GGA-PBEsol run on P_Si at the (103)[010] symmetric tilt grain boundary in C11b MoSi2, 1 solute atom per 0.99 nm² (remark: not checked against measurements) finished: E_seg at the most stable segregation site, relative to a substitutional site in bulk MoSi2 (negative if bound) = 0.00 eV
r²SCAN run on P occupying Mo sites at the coincidence-lattice interface of tetragonal MoSi2(110) against Ti-terminated TiN(111), most compressed Mo site, solute density 1/0.71 nm⁻², coincidence cell 4:9, twist 0.1°, ε(TiN) = 0.9%, 0.6% (remark: not checked against measurements; an idealized interface, with no sites tried inside the TiN) finished: energy change on moving the solute from a substitutional site in bulk MoSi2 to the segregation site = -0.59 eV
r²SCAN run on Sb substituting for Si at the coincidence interface of tetragonal MoSi2(110) with β-Si3N4(0001), substituting on the most open Si site, one solute atom per 0.53 nm², matched at 3:1 surface cells, rotated by 29.9°, Si3N4 strained by 3.1% and 2.8% (remark: not checked against measurements; an idealized interface, with no sites tried inside the Si3N4) finished: energy change on moving the solute from a substitutional site in bulk MoSi2 to the segregation site = -1.32 eV